Task: estimate the TASK result for an O vacancy plus added NH near the interface between amorphous SiO₂ and the amorphous InGaZnO₄ beneath it (within non-crystalline InGaZnO₄, 3.3 Å from interface no. 1) (remark: one site in one model; the glass itself may hold the carrier; the passivant doesn't stay bonded at the defect; includes a wider rearrangement of the stack; an unsure charge correction; the same calculation in HSE06 missed its lab check).
Answer: E(+4/+2) − EV, with EV of amorphous InGaZnO₄ 0.64 eV and E(+2/0) − EV, with EV of amorphous InGaZnO₄ 0.82 eV